Simulation summary

Compound	Symmetry	System	Functional	Volume [Å³/atom]
monoclinic TiNbSe4	P2/m	(001) plane strained biaxially by +1%	r²SCAN+D3(BJ)	22.1
SnZr2Se3S3	P1	-	MACE-MPA-0+D3(BJ) (machine-learned potential)	24.0
Y6C2NO3	C2/m	at 2 GPa	r²SCAN-L	14.6
Co2Zn2Ge	P-3m1	-	TM	13.1
tetragonal Mg2HfZrRh4	P4/mmm	-	PET-MAD-S 1.6 (machine-learned potential)	15.9
trigonal TiMoSi3C5	P3m1	(0001) plane strained biaxially by -1%	vdW-DF3-opt2	11.3
CoSnCl5F	P1	at 2 GPa	PET-OMat-S (machine-learned potential)	21.2
rhombohedral ordered Si0.5Ge0.25Sn0.25	R3m	pressurized to 2 GPa	PET-OMAD-S (machine-learned potential)	23.2
monoclinic Pd5Sn	C2/m	(010) plane strained biaxially by +1.5%	DFT (PBEsol)	15.4
cubic HfNb3C4	Pm-3m	-	HSE06 hybrid DFT	11.4
orthorhombic MgGeZn2S2O2	Pmm2	-	HSE06 hybrid DFT	18.7
tetragonal VTaSi	P4/nmm	-	DFT (PBEsol)	15.2